Calculated properties

DFT-PBEsol gives iron-site beryllium (BeFe) in FeB (space group Cmcm, #63) (site fraction 1/12) a DOS near EF (about ±0.4 eV) of 0.654 states/eV per atom, a degree of spin polarisation around EF of -38.20 %, a net spin magnetisation per cell of 9.04 μB and a largest atomic spin magnetic moment of 1.197 μB.

HSE12 gives Li3LaNb4O12 (space group Im-3, #204) a DOS near EF (about ±0.4 eV) of 0.145 states/eV per atom.

DFT-PBEsol predicts that ordered CaAl1.5Ga2.5 (space group C222, #21) has a DOS near EF (about ±0.4 eV) of 0.304 states/eV per atom, a max. Γ phonon freq. (computed cell) of 303.4 cm^-1 and a mixing energy relative to CaAl4 and CaGa4 in the I4/mmm structure of -54.85 meV atom⁻¹.

DFT-PBEsol predicts that the neutral nickel vacancy (VNi) in Ni2Cu5Al (space group Pbam, #55) (supercell of 32 atoms) has a DOS near EF (about ±0.4 eV) of 0.359 states/eV per atom.

DFT (LDA) gives L12 Pt3Ag a DOS near EF (about ±0.4 eV) of 0.909 states/eV per atom.

HSE12 gives palladium-site nickel (NiPd) (14-fold site) in Pd3B (space group Pnma, #62) (site fraction 1/24) a DOS near EF (about ±0.4 eV) of 0.252 states/eV per atom.

rMS-RPBEl predicts that Zr3Se (space group I-4, #82) has a DOS near EF (about ±0.4 eV) of 0.788 states/eV per atom.

DFT-r2SCAN gives CdHgOSe (space group Pca21, #29) a DOS near EF (about ±0.4 eV) of 0.245 states/eV per atom.

mTASK gives AlSnS2 (space group R-3m) a DOS near EF (about ±0.4 eV) of 0.145 states/eV per atom.

HISS gives Heusler LiRhGa2 a DOS near EF (about ±0.4 eV) of 0.287 states/eV per atom.

DFT-PBEsol gives Ti2MnIr2CoAl2 (space group P-4m2, #115) a DOS near EF (about ±0.4 eV) of 0.505 states/eV per atom, a degree of spin polarisation around EF of 19.59 % and a largest atomic spin magnetic moment of 0.296 μB.

DFT-HSE06 gives zinc-site cadmium (CdZn) in ordered CaMg0.5Zn1.5 (space group R-3m, #166) (site fraction 1/12) a DOS near EF (about ±0.4 eV) of 0.492 states/eV per atom.